First-principles data

Formula	Method	Remark	Forward energy barrier measured from the nearest reactant-side minimum along the reaction path [eV]	Reverse barrier from the local minimum just after the transition state [eV]
reaction Ta(HN(CH3)2)(NH2)* → Ta(NH2)* + HN(CH3)2* on ε-TaN(10-11)	non-spin-polarized r2SCAN+rVV10//rev-vdW-DF2	the same calculation in rev-vdW-DF2 missed its lab check; these minima needn't be the lowest	1.036	0.079